{"compound": "diamond cubic Si", "system": "Ge_{Si}-S_{Si} pair, charge 0", "method": "r2SCAN meta-GGA", "remark": "such values missed their lab check; one k-point can split like atoms by about 0.3 eV; the frozen core may make Si's shifts 10 to 20% too large", "initial-state Si 2p binding-energy shift from the perfect crystal (mean over 2 atoms 5.0 Å from the defect's centre) [eV]": 0.06}
{"compound": "β-N₄Si₃", "system": "Agᵢ defect, charge -1", "method": "r2SCAN meta-GGA", "remark": "such values missed their lab check; the frozen core may make Si's shifts 10 to 20% too large", "initial-state Si 2p binding-energy shift from the perfect crystal (one atom 2.5 Å from the defect's centre) [eV]": -0.58, "initial-state Si 2p binding-energy shift from the perfect crystal (one atom 2.6 Å from the defect's centre) [eV]": -0.24, "initial-state Si 2p binding-energy shift from the perfect crystal (one atom 2.7 Å from the defect's centre) [eV]": -0.25, "initial-state Si 2p binding-energy shift from the perfect crystal (one atom 3.1 Å from the defect's centre, the lower in value of 2 sorts there) [eV]": -0.40, "initial-state Si 2p binding-energy shift from the perfect crystal (mean over 2 atoms 3.1 Å from the defect's centre, the higher in value of 2 sorts there) [eV]": -0.24}